Computed values

DFT-PBEsol run on ZnCa3O4 (Cmmm), under uniaxial strain of -2.4% in the [001] direction, other dimensions fixed finished: lowest zone-centre optic mode frequency (negative when imaginary) = -48.93 cm-1, mean clamped-ion dielectric constant = 4.243, directionally averaged long-wavelength refractive index = 2.060